{"formula": "NaReN2", "sg": "P6_3/mmc", "xc": "r2SCAN", "energy of the cheapest swap of two unlike atoms [eV]": 11.17}
{"formula": "half-Heusler HfPtGe", "sg": "F-43m", "case": "elements: metals", "xc": "r2SCAN", "energy of the cheapest swap of two unlike atoms [eV]": 4.24}
{"formula": "W3TeS5", "sg": "P321", "case": "elements: metals", "xc": "r2SCAN+rVV10", "energy of the cheapest swap of two unlike atoms [eV]": 9.31}
{"formula": "YZn3", "sg": "Pnma", "case": "elements: metals", "xc": "r2SCAN", "energy of the cheapest swap of two unlike atoms [eV]": 2.02}
{"formula": "La2Fe14B", "sg": "P4_2/mnm", "xc": "r2SCAN", "energy of the cheapest swap of two unlike atoms [eV]": 2.01}
{"formula": "ThFeAl", "sg": "P-62m", "case": "elements: metals", "xc": "r2SCAN", "energy of the cheapest swap of two unlike atoms [eV]": 0.44}
{"formula": "IrSn2", "sg": "Fm-3m", "case": "elements: metals", "xc": "r2SCAN", "energy of the cheapest swap of two unlike atoms [eV]": 2.79}
{"formula": "YGeTe3", "sg": "P2_1/c", "xc": "r2SCAN", "energy of the cheapest swap of two unlike atoms [eV]": 1.74}
{"formula": "RhAsSe", "sg": "P2_13", "case": "elements: metals", "xc": "r2SCAN", "energy of the cheapest swap of two unlike atoms [eV]": 4.65}
{"formula": "RaHfTe3", "sg": "Pnma", "case": "elements: metals", "xc": "r2SCAN+rVV10", "energy of the cheapest swap of two unlike atoms [eV]": 3.20}
{"formula": "LaCdPSe", "sg": "P3m1", "case": "elements: metals", "xc": "r2SCAN+rVV10", "energy of the cheapest swap of two unlike atoms [eV]": 1.83}
{"formula": "Li3VSe4", "sg": "I-42m", "case": "elements: metals", "xc": "r2SCAN", "energy of the cheapest swap of two unlike atoms [eV]": 2.64}
{"formula": "IrSiP", "sg": "Pmn2_1", "case": "elements: metals", "xc": "r2SCAN", "energy of the cheapest swap of two unlike atoms [eV]": 4.39}
{"formula": "SrZn12", "sg": "Fm-3c", "case": "elements: metals", "xc": "r2SCAN", "energy of the cheapest swap of two unlike atoms [eV]": 3.78}
{"formula": "ThRu2P2", "sg": "Pnma", "case": "elements: metals", "xc": "r2SCAN+rVV10", "remark": "another defect is cheaper", "energy of the cheapest swap of two unlike atoms [eV]": 6.97}
{"formula": "Mn5SiB2", "sg": "I4/mcm", "case": "elements: metals", "xc": "r2SCAN", "energy of the cheapest swap of two unlike atoms [eV]": 1.58}
{"formula": "MnIrTe", "sg": "F-43m", "case": "elements: metals", "xc": "r2SCAN", "energy of the cheapest swap of two unlike atoms [eV]": 1.45}
{"formula": "La2AgPO2", "sg": "P63/mmc", "case": "elements: metals", "xc": "r2SCAN", "remark": "another defect is cheaper", "energy of the cheapest swap of two unlike atoms [eV]": 5.67}
{"formula": "OsAsP", "sg": "Pmn21", "case": "elements: metals", "xc": "r2SCAN", "energy of the cheapest swap of two unlike atoms [eV]": 6.13}
{"formula": "Sc6Cu16Si7", "sg": "Fm-3m", "case": "elements: metals", "xc": "LDA", "energy of the cheapest swap of two unlike atoms [eV]": 0.91}
{"formula": "NaSrP", "sg": "P-62m", "case": "elements: metals", "xc": "r2SCAN", "energy of the cheapest swap of two unlike atoms [eV]": 0.87}
{"formula": "Sc2Ni2Sn", "sg": "P4/mbm", "case": "elements: metals", "xc": "r2SCAN", "energy of the cheapest swap of two unlike atoms [eV]": 1.58}
{"formula": "Bi8Mo7Se14S12", "sg": "P1", "xc": "r2SCAN+rVV10", "energy of the cheapest swap of two unlike atoms [eV]": 7.12}
{"formula": "MnFe6Al", "sg": "Cmmm", "xc": "r2SCAN", "energy of the cheapest swap of two unlike atoms [eV]": -0.01}
{"formula": "orthorhombic MnAl6", "xc": "r2SCAN", "energy of the cheapest swap of two unlike atoms [eV]": 1.29}
{"formula": "Ca4Fe14O25", "sg": "R32", "case": "elements: metals", "xc": "r2SCAN+U", "energy of the cheapest swap of two unlike atoms [eV]": 0.45}
{"formula": "Sr2HgTeO6", "sg": "P2_1/c", "case": "elements: metals", "xc": "r2SCAN", "energy of the cheapest swap of two unlike atoms [eV]": 0.63}
{"formula": "Fe2CoAl8", "sg": "C2/m", "xc": "r2SCAN", "energy of the cheapest swap of two unlike atoms [eV]": 0.27}
{"formula": "ZnHfN2", "sg": "P3m1", "case": "elements: metals", "xc": "r2SCAN", "energy of the cheapest swap of two unlike atoms [eV]": 1.21}
{"formula": "TbMnSi", "sg": "P4/nmm", "case": "elements: metals", "xc": "r2SCAN", "energy of the cheapest swap of two unlike atoms [eV]": 2.77}
{"formula": "RaHfSe3", "sg": "Pnma", "case": "elements: metals", "xc": "r2SCAN", "energy of the cheapest swap of two unlike atoms [eV]": 4.10}
{"formula": "Y5Ge3", "sg": "P63/mcm", "case": "elements: metals", "xc": "r2SCAN", "remark": "another defect is cheaper", "energy of the cheapest swap of two unlike atoms [eV]": 5.07}